1. Cu2SiS3 in Imm2, at the lattice parameters of Cu2GeS3: r²SCAN average distance from each atom to its closest neighbor 2.208 Å, average distance from the Si site to its 4 nearest neighbors 2.209 Å
2. TiRu4Zn2Ge in P4/mmm: AM05 formation enthalpy -0.28 eV/atom